Simulation summary

- regular Si–Si bond with a single additional F atom, near the SiO2/unstrained Si0.25Ge0.75(001) interface, located in Si0.25Ge0.75, interface 2 at a distance of 0.7 Å: HISS (remark: one site in one model; shallow levels aren't counted; the passivant doesn't stay bonded at the defect; the defect moves or rebonds away from this site) stable charge state at the VBM of Si0.25Ge0.75 1 e, stable charge state at the CBM of Si0.25Ge0.75 -1 e